[r2SCAN] CrTi2N4 (Fd-3m), (100) facet, another cut: electron work function = 5.4 eV
[r²SCAN+rVV10] NiHf2GeTe5 (R-3m): average volume per atom = 27 A^3/atom
[r2SCAN] Ti4MnN2 (Cmcm), (012) facet: electron work function = 4.1 eV
[PBEsol+DMFT at 600 K with a fixed double counting, paramagnetic] NbFe6Ga5 (Cmmm), double counting: fixed, bands: pbesol, kelvin: 600: energy gap from paramagnetic DMFT = 0.0 eV, DMFT mass renormalization = 2.00, DMFT electronic specific heat coefficient per formula unit = 76.8 mJ/(mol K²), largest long-lived local moment of the paramagnet along a single axis from dynamical mean-field theory = 0.90 μB, largest unscreened (instantaneous) local moment along one axis within DMFT = 1.93 μB
[derived from diffusion Monte Carlo on cohesion (with LDA's fixed nodes) and from the RPA on formation and cohesion (on r²SCAN's orbitals)] ordered MgTe0.8S0.2 (I-4m2): RPA underbinding in the cohesive energy = 0.21 eV per atom
[r²SCAN+U] CrRhO3 (R3c): net magnetic moment μ = 0.6 μB/atom
[r²SCAN+rVV10] Zn2SnSiN4 (P21): average volume per atom = 12 A^3/atom
[r2SCAN] Ba2Tc3O8 (Cmmm), (001) surface: specific surface energy = 1.3 J/m²
[r²SCAN+rVV10] Bi2Ge2S5 (Pnma): mass per unit volume = 5.72 g/cm³, energy relative to the most stable decomposition products = 54 meV atom⁻¹, crystal binding energy relative to isolated atoms = 3.51 eV per atom
[r²SCAN+rVV10] IrPtSnSiSb (P21): mass per unit volume = 11.24 g/cm³, energy relative to the most stable decomposition products = 42 meV atom⁻¹, crystal binding energy relative to isolated atoms = 5.50 eV per atom, total density of states (TDOS) at EF = 0.28 per eV per atom
[r2SCAN] Sr4ZnFeN4 (C2/m): average volume per atom = 20 A^3/atom
[r²SCAN+rVV10] ScNbSe4 (P1) (remark: the magnetic order is undecided): maximum local moment m_max = 0.56 μB, magnetization = 0.07 T, absolute value of the spin polarization at EF = 50 %, E(lowest non-FM order) − E(FM) = 0.0 meV per magnetic atom
[r2SCAN] ZnIn2GeN4 (I-4): net magnetic moment μ = 0.0 μB/atom
[derived from the RPA on the volume (on r²SCAN's orbitals)] berlinite (AlPO4): density (RPA) = 2.62 g/cm³; vs lab value: density = 2.56 g/cm³ (berlinite)
[r2SCAN] Ca(BrO3)2 (Fdd2): average volume per atom = 15 A^3/atom
[r2SCAN] Mg3Co2Ru (P-3m1): modulus of rigidity (G) = 48 GPa, Young's modulus E = 121 GPa